DFT results

formula	space group	case	functional	remark	result
ordered Hf<sub>0.5</sub>Zr<sub>0.5</sub>O<sub>2</sub>	P-4m2, No. 115	+2.4% uniaxial strain along [001]	HSE06@PBE	-	calculated E<sub>g</sub> 6.38 eV
MgSn<sub>5</sub>O<sub>6</sub>	P4mm, No. 99	-1.2% biaxial strain in the (001) plane	PBE+D3(BJ)	doubtful: the gap is so narrow that the bands may be inverted	directional harmonic mean hole mass ⟨1/m<sub>h</sub>*⟩⁻¹ 1.188 mₑ
SrPbTi<sub>2</sub>O<sub>6</sub>	I-42m, No. 121	+4.5% biaxial strain in the (001) plane, other dimensions held	DFT (PBEsol)	-	average nearest-neighbor distance 2.161 Å; smallest first-neighbour distance of oxygen 1.960 Å; distance from O to its farthest first-shell neighbor 2.039 Å
monoclinic ZrO2	P21/c	-4.5% biaxial strain in the (001) plane	DFT (PBEsol)	-	directional harmonic mean hole mass ⟨1/m<sub>h</sub>*⟩⁻¹ 1.000 mₑ; strain energy per atom 59.72 meV/atom; ⟨σ<sub>∥</sub>⟩ (tension positive) -18.46 GPa
ordered PtPdGe<sub>0.5</sub>Si<sub>0.5</sub>	Cm, No. 8	-	r2SCAN+rVV10	-	enthalpy of formation -0.56 eV/atom
In5BN6	P31m	-	PET-MAD-S 1.6 (machine-learned potential)	-	enthalpy of formation -0.14 eV/atom
MgCoAu	Amm2, No. 38	at 5 GPa	r2SCAN meta-GGA	-	magnetic moment 0.58 μB per atom
Ni<sub>2</sub>Ge	P6<sub>3</sub>/mmc, No. 194	at 5 GPa	DFT (PBEsol)	-	cell volume per atom 11.1 Å³/atom
ordered Mg<sub>0.5</sub>Zn<sub>0.5</sub>O	Fd-3m, No. 227	-	DFT (PBEsol)	doubtful: it includes the strain energy of another functional's geometry	total energy with respect to the R-3m-ordered phase 0.197 meV/atom
Ge4SSe2Te	Pm	-1.5% uniaxial strain along [010]	DFT-LDA	-	electron effective mass 0.25 mₑ
CuAg	Pm-3m, No. 221	-	optB88-vdW	-	c<sub>44</sub> 68.34 GPa; polycrystalline Poisson's ratio ν (Hill average) 0.401
Nd2HgSnO6	P4/mmm	-	MS2	-	D(E) averaged from about 0.2 eV below to about 0.2 eV above E<sub>F</sub> 0.524 states/eV per atom; spin polarization near E<sub>F</sub> 91.75 %; maximum local spin moment 2.942 μB